Q: What does r2SCAN give for CoPt3O6 (space group #65) (at 2 GPa) (remark: not the ground state; without LO-TO splitting)?
A: The highest zone-center phonon is 747 cm⁻¹.

Q: What does r2SCAN give for Pb4GeSn3 (space group #35) (remark: without LO-TO splitting)?
A: The highest zone-center phonon is 189 cm⁻¹.

Task: estimate the PET-OMat-S (machine-learned potential) result for Zr2AgAl3 (space group R-3m) (remark: without LO-TO splitting).
Answer: highest zone-center phonon 437 cm⁻¹

Task: estimate the r2SCAN result for BaAu2Ga2 (space group #139) (+1.5% uniaxial strain along [001]) (remark: without LO-TO splitting).
Answer: highest zone-center phonon 161 cm⁻¹